Within ωB97M-V//r2SCAN+rVV10, the reaction Mo(C6H6)(C6H6·H)* + H2 → MoH(C6H6)* + C6H6·H2 on amorphous Ta2O5 with 4.7 OH/nm² after O-H* + Mo(C6H6)2 → O-Mo(C6H6)(C6H6·H)* (1.27 nm² cell) (remark: not checked against measurements; one patch of a glass that a learned potential made; the slab has a lower form) is found to have a reaction energy to the adsorbed products, relative to the separated reactants of -0.50 eV, an overall reaction energy, separated reactants to separated products of 1.61 eV, an overall reaction energy, separated reactants to separated products (annealed surface) of 1.25 eV and an energy cost of desorbing the volatile by-product of 2.11 eV.

The reaction CoCp2 → C10H9Co* + H* (by C-H scission; CoCp2 = bis(cyclopentadienyl)cobalt) at a full inhibitor layer of butanethiol (bound by BuSH → C4H9S* + ½ H2; 6.1 per nm²) on bare Co(0001) slab (1.47 nm² cell) was studied in rev-vdW-DF2//r2SCAN+rVV10 (remark: not checked against measurements; a surface atom is drawn up, over an unknown barrier; from a constrained structure, not a true saddle; its electronic state is in doubt), where its E_TS relative to the separated reactants equals 5.37 eV, its activation barrier from the adsorbed state equals 5.68 eV and its TS energy on the inhibited surface relative to that on the uninhibited surface, each at its best site equals 6.42 eV.